DFT results

Task: estimate the r2SCAN+rVV10 result for In substituting for Si (4-fold site) in La2Pt4AlSi3 (C222) (1 in 9).
Answer: density of states within about 0.4 eV of the Fermi level 0.502 states/eV per atom